Computed values

r2SCAN+rVV10 gives one Al adatom on strained Cu(110) (ε_xx = ε_yy = +3%) (remark: the adatom is metastable, as it's lower once it enters or rearranges the surface) an energy change for site exchange with a surface atom of -0.313 eV.